Crystal & Symmetry & Case & Theory & min. optical phonon freq. at Γ (imag. as negative) [cm⁻¹] \\
\hline
4H-tin disulfide & P6_3mc & applied [0001]–[1-100] shear of +1.8% & HSE06+D3 & 21.23 \\
CaThBr6 & C2/m & - & HSE06+D3(BJ) & 28.48 \\